Simulation summary

Q: What does GGA-PBE give for Si8Ge7S (space group Cm) (middle pair)?
A: The computed ε(lowest unoccupied) − ε(highest occupied) is 0.000 eV.

Q: What does GGA-PBEsol give for CsAgO (space group #139)?
A: The formation enthalpy is -0.79 eV per atom.